Simulation summary

SiC (polytype 3C, space group F-43m, dopant V, C-site dopant occupancy 3.12%, concentration 1.5×10²¹ cm⁻³), periodic dopant array, charge state q = 0, cell fixed to the undoped r2SCAN lattice, local symmetry 3m, no SOC by r²SCAN (remark: not checked against measurements; its carriers are neither clearly free nor bound; the valence band edge is ill-defined) => calculated mean energy of the second-lowest majority-spin impurity band in the gap (above the valence band edge) 1.35 eV, calculated bottom of the second-lowest majority-spin impurity band in the gap (above the valence band edge) 0.99 eV, calculated top of the second-lowest majority-spin impurity band in the gap (above the valence band edge) 1.54 eV, filling of the second-lowest majority-spin impurity band in the gap 100 %, share on V of the second-lowest majority-spin impurity band in the gap 62 %, share on V's neighbors of the second-lowest majority-spin impurity band in the gap 7 %